DFT results

| crystal | symmetry | functional | result |
|---|---|---|---|
| Pt2GeSi | Pmc21 | PBEsol | longest Ge bond length in the first coordination shell 2.949 Å |
| GaNi2La2As | Imm2 | PBEsol | mean atomic volume 20.4 A^3/atom |